Simulation summary

When TaO2 (space group Fm-3m) (at 6 GPa) is calculated with PW91, the density of states within about 0.2 eV of the Fermi energy is 1.355 states/eV per atom and the average Fermi velocity is 1.896 10⁵ m/s.

We ran PBEsol on Sc5BN6 (space group P3m1) and found that its calculated bandgap is 1.58 eV.

When RhCuAl2 (space group P2/m) (on the lattice of NiCuAl2) is calculated with r2SCAN, the density of states within about 0.2 eV of the Fermi energy is 0.308 states/eV per atom and the average Fermi velocity is 7.547 10⁵ m/s.

We ran LDA (VWN) on WMo2TaTe8 (space group Pm) and found that its density of states within about 0.4 eV of the Fermi energy is 0.339 states/eV per atom.